According to RPBE, the vacancy–germanium complex (V_Si–Ge_Si) in CaF2-type CoSi2 (at the energy minimum of the migration path) (remark: a rival form or path lies close; not checked against measurements) has a defect relaxation volume of -1.1 Å^3.
At the B2GP-PLYP-D3(BJ)//ωB97X-D3(BJ) level, the gas-phase dissociative ionization e⁻ + C7F8 → C6F5 + CF3⁺ + 2 e⁻ (parent molecule: octafluorotoluene) (remark: this method's mean absolute error is over its lab check's limit) shows a thermochemical reaction threshold ΔE(0 K) of 13.65 eV.
At the r2SCAN+rVV10 with PBEsol's Born charges and ε∞ level, perovskite LaAlO3 ((001) film at +1% biaxial strain, space group Imma, pseudocubic axes a ≤ b, single domain at 0 K and fixed strain) (remark: not checked against measurements) shows a minimum principal static relative permittivity of 24.9, an intermediate principal component of the diagonalized static dielectric tensor of 26.7 and a maximum static dielectric eigenvalue ε_max of 30.6.
At the dielectric-dependent range-separated hybrid r2SCAN level, a vacancy of Sn beside a vacancy of S in free-standing monolayer 1T-SnS2 (remark: a further charge may be stable) shows a thermodynamically stable charge state with the Fermi level at mid-gap of 0.00 e, a maximum stable defect charge q_max of 2 e and a q_min (stable charge states) of -2 e.
According to DFT (r2SCAN), an In atom (neighbours O at 2.05, 2.08, 2.11, 2.24 and 2.26 Å; nearest metal In at 2.99 Å; 4.43 Å from the defect) at an O vacancy holding one H (charge 0; as H on metal; the missing O was bonded to 2 In and 2 Zn; nearest metals In at 1.8 Å, In at 2.2 Å, Zn at 2.3 Å, Zn at 2.5 Å and Ga at 4.0 Å) in amorphous InGaZnO4 of low density (5.24 g/cm³) (remark: not checked against measurements; a learned potential made the glass; this method's Ga and In couplings were 30 to 70% too small in two measured radicals; the isotropic part lacks core polarization; this form is never the stable one in HSE06) has an isotropic hyperfine constant A_iso of ¹¹⁵In of 70.4 MHz, a principal value of A(¹¹⁵In) with the smallest magnitude of 68.0 MHz, a middle eigenvalue of the In-115 hyperfine matrix (ordered by magnitude) of 68.5 MHz and a largest-magnitude principal value of the ¹¹⁵In hyperfine tensor of 74.8 MHz.
At the G0W0@r2SCAN + r2SCAN relaxation energies level, an interstitial carbon atom in hafnon (HfSiO4) (remark: a lower state may be missing; an unsure finite-size correction; the host's gap may be too narrow; not converged with the cell's size; not checked against measurements) shows a charge-state transition level (4+/2+) referenced to the VBM of 3.45 eV.
At the transition-state theory on rev-vdW-DF2//r2SCAN+rVV10 level, the reaction RuO4 → RuO4* (between the inhibitors) at a full inhibitor layer of butylphosphonic acid (bound by BuPO3H2 → PC4H10O3* + ½ H2; 5.7 per nm²), less one molecule per cell, on clean ruthenium (0001) surface (at a gas pressure of 10 Pa, in a 1.57 nm² simulation cell) (remark: not checked against measurements; from a constrained structure, not a true saddle; other bonds change too; the adsorbed precursor is ionized, so this holds only at about one per cell; the reference layer relaxed to a lower form; the top may be a constrained point on the way into the layer; with estimated vibrations) shows a log10 k_fwd (k_fwd in s⁻¹, adsorbed reactant) at 250 °C of 9.9.
At the HSE06 on r2SCAN geometries level, ZnO (P63mc) with Lu on 6.25% of the Zn sites (2.6×10²¹ cm⁻³) (periodic array of neutral dopants, at the undoped r2SCAN lattice, no spin-orbit coupling) (remark: this method missed its lab check) shows a calculated bandgap shift upon doping, measured between the host-like band edges of -0.236 eV.
According to DD-r2SCAN, the oxygen vacancy in Si2N2O (Cmc21, orthorhombic) (N↑ − N↓ equivalent to 0 μB at q = 0 and 1 μB at q = -1) (remark: such values missed their lab check) has a relaxation energy in charge state 0, from the equilibrium geometry of charge state -1 of 1.18 eV, an electron–phonon coupling strength (Huang–Rhys factor) in charge state 0, from the geometry of charge state -1 of 19, a ħΩ (charge 0, 0/-1 configuration coordinate) of 56 meV, a relaxation energy in charge state -1, from the equilibrium geometry of charge state 0 of 1.03 eV, an electron–phonon coupling strength (Huang–Rhys factor) in charge state -1, from the geometry of charge state 0 of 16 and a ħΩ (charge -1, 0/-1 configuration coordinate) of 55 meV.
At the r2SCAN+rVV10 level, a free-standing (110) film of 4 cation layers cut from rutile (P42/mnm) SnO2 (2×1 cell, with 2 × (O replaced by NH) on each face per 43 Å² cell) (remark: not checked against measurements) shows a longitudinal surface stress along the 6.40 Å edge of the surface cell (negative if compressive) of 2.00 N/m, a surface stress component perpendicular to the 6.40 Å axis (positive in tension) of -0.29 N/m and an absolute in-plane shear surface stress parallel to the 6.40 Å cell edge of 0.00 N/m.
At the optB88-vdW//rev-vdW-DF2 level, cyclo[CH(SiH3)CHCHCHCH] adsorbed on Si-terminated NiSi2(111) (remark: the same calculation in rev-vdW-DF2 missed its lab check) shows an adsorption energy E_ads (negative = bound) of -1.37 eV and an E_form (ref. SiH4(g), CH4(g), H2(g)) of 4.59 eV.
At the ωB97M-V//ωB97X-D3(BJ) level, the gas-phase dissociative ionization e⁻ + TeO2Br2 → TeO2Br + Br⁺ + 2 e⁻ (remark: not checked against measurements) shows a thermochemical reaction threshold ΔE(0 K) of 13.33 eV.
At the RPBE on r2SCAN geometries level, the CTB on (10-11) in Re (P63/mmc, hexagonal) (remark: not checked against measurements) shows a planar fault energy of 357 mJ/m².
At the one-shot HSE06 on r2SCAN+rVV10 orbitals and geometries level, a freestanding (100)-oriented monoclinic Hf0.5Zr0.5O2 (P21/c) thin film with a thickness of 6 cation layers (Hf planes alternating with Zr planes, H2O coverage: 1 per 27 Å² cell on each face) (remark: not checked against measurements; sensitive to the arrangement of H) shows an ionization energy shift with respect to the bare film (referenced to the bulk band edge, average of both faces) of -0.92 eV.
At the DFT (r2SCAN) level, a freestanding 3.1-nm-thick (100)-oriented thin film of Au (Fm-3m, cubic) (15 ML thick) (remark: this method missed its lab check on elements' work functions) shows a WF of 5.10 eV.
At the B3LYP-D4/C-PCM level, the aqueous Ge–Si oxidation reaction between H2O2 and the GeH(SiH3)(OH)–SiH3 molecular cluster model of SiGe (3 additional explicit water molecules, 1 M etchant, stepwise oxidation) (remark: this method missed its lab check; ωB97M-V's barriers for Ge and SiGe are far above those from measured etch rates) shows a free-energy increase ΔG at 25 °C between the two states identified by ωB97M-V as setting the barrier of 86.0 kJ mol⁻¹.